lone Rh ad-atom on Cu(111)
functional: r²SCAN+rVV10
remark: functionals disagree on its spin
distance to the nearest Cu atom (at its lowest site): 2.40 Å
height above the clean surface's outermost atom (at its lowest site): 1.84 Å
Bader charge (at its lowest site): -0.13 e
magnitude of its Hirshfeld spin moment (at its lowest site): 1.10 μB
energy in the hcp hollow less that in the fcc hollow: 0.028 eV